First-principles data

the gas-phase reaction Mg(Me-amd)2 + H2O → Mg(OH)(Me-amd) + HMe-amd, Me-amd: N,N'-dimethylacetamidinato by transition-state theory on r²SCAN-D4//PBE0-D3(BJ) (remark: not checked against measurements; the saddle lies below the separated products; the reactants first form a complex; the barrier from the reactants' complex may be much higher) -> log10 of the rate per molecule in s⁻¹ under 100 Pa of the co-reactant (200 °C) 4.3, log10 of the rate per molecule in s⁻¹ under 100 Pa of the co-reactant (300 °C) 5.3, log10 of the rate per molecule in s⁻¹ under 100 Pa of the co-reactant (400 °C) 6.0
gas-phase reaction RhCl(PF3)2 + H2 → RhH(PF3)2 + HCl by transition-state theory on ωB97M-V (remark: not checked against measurements; the saddle lies below the separated products; oxidative addition wasn't searched) -> log10 of the rate per molecule in s⁻¹ under 100 Pa of the co-reactant (200 °C) 0.1, log10 of the rate per molecule in s⁻¹ under 100 Pa of the co-reactant (300 °C) 1.6, log10 of the rate per molecule in s⁻¹ under 100 Pa of the co-reactant (400 °C) 2.6